Task: estimate the r2SCAN+rVV10 result for SiCl₃ bound to hydroxylated α-Al₂O₃(0001), areal density of bridging OH 15.3/nm² (coverage 0.73 per nm², intact) (remark: a bond of the surface opens).
Answer: d_min(Si_ads-O_surf) 1.75 angstrom, shortest O-H···Cl hydrogen bond length, from surface H to acceptor Cl 2.09 angstrom and largest adsorption-induced change in Si-Cl bond length 0.286 angstrom

Task: estimate the r2SCAN+rVV10 result for SiF₂ on low-cristobalite SiO₂(101) with OSiMe3 and OH densities of 2.4 and 2.4 per nm², respectively (coverage 0.61 per nm², intact) (remark: distant slab atoms move, so it may depend on the cell's size; one of several forms of this termination; at best metastable, as a reacted form is lower in r2SCAN+rVV10).
Answer: d_min(Si_ads-O_surf) 2.10 angstrom, shortest O-H···F hydrogen bond length, from surface H to acceptor F 1.89 angstrom and largest adsorption-induced change in Si-F bond length 0.044 angstrom

Q: What does r2SCAN+rVV10 give for SiH₄ on hydroxylated hexagonal La₂O₃(0001) at 10.0 OH nm⁻² (coverage 0.83 per nm², intact) (remark: one of several forms of this termination; the surface is metastable, as it has a lower form)?
A: The d_min(Si_ads-O_surf) is 1.94 angstrom and the largest adsorption-induced change in Si-H bond length is 0.053 angstrom.